{"compound": "low-density amorphous structure of InGaZnO4 at 5.53 grams per cubic centimetre", "system": "O atom (bonded to 3 In; 3.22 Å from the defect) at an O vacancy (charge 0; the missing O was bonded to 3 In and 1 Ga; nearest metals In at 1.5 Å, Ga at 1.8 Å, In at 2.6 Å, In at 2.7 Å and Ga at 3.2 Å)", "method": "LAK on r²SCAN geometries", "remark": "such values missed their lab check; a learned potential made the glass; includes a lasting rearrangement of the glass", "¹⁷O C_Q [MHz]": 2.73}